compound  system  method  longest Cl–Si bond in the adsorbed species [Å]  longest Si–H bond in the adsorbed species [Å]
SiH₂Cl₂ adsorbate on the NiSi(111) slab with mixed Ni–Si termination and a pre-existing adlayer of 2.6 PF₃ units per nm²  1.16 nm² of surface per periodic cell  rev-vdW-DF2  2.06  1.49